DFT results

[HSE06 hybrid DFT] CsPdC2N2Br (No. 139): unit-cell edge length a = 7.202 Å, c lattice constant = 14.49 Å, volumetric mass density = 3.282 g/cm^3, average nearest-neighbour interatomic distance = 1.965 Å, shortest C–X distance (X in the first shell) = 1.156 Å, longest C bond length in the first coordination shell = 1.156 Å
[r2SCAN meta-GGA] Sc2SbSe (No. 166), -1.2% biaxial strain in the (11-20) plane: unit-cell edge length a = 3.975 Å, c lattice constant = 19.53 Å, volumetric mass density = 5.364 g/cm^3, average nearest-neighbour interatomic distance = 2.776 Å, shortest Se–X distance (X in the first shell) = 2.748 Å, longest Se bond length in the first coordination shell = 2.784 Å
[r2SCAN meta-GGA] Y2ScZn6Al6 (No. 69), +2.4% uniaxial strain along [001]: unit-cell edge length a = 5.691 Å, b-axis length = 10.85 Å, c lattice constant = 17.47 Å, volumetric mass density = 4.782 g/cm^3, average nearest-neighbour interatomic distance = 2.576 Å, shortest Y–X distance (X in the first shell) = 3.080 Å
[r2SCAN meta-GGA] Ru3Ir4Co (Amm2), -1.5% uniaxial strain along [100]: unit-cell edge length a = 3.727 Å, b-axis length = 7.613 Å, c lattice constant = 7.593 Å, volumetric mass density = 17.43 g/cm^3, average nearest-neighbour interatomic distance = 2.633 Å, shortest Co–X distance (X in the first shell) = 2.619 Å